formula, case, theory, remark, segregation energy from its most stable site in bulk Cu (negative if bound) (most stable site) [eV]
Σ = 13 (320)[001] symmetrical tilt grain boundary decorated with aluminum in face-centred cubic Cu, 1.45 solutes per nm² of boundary, DFT (r2SCAN), this method missed its lab check, -0.21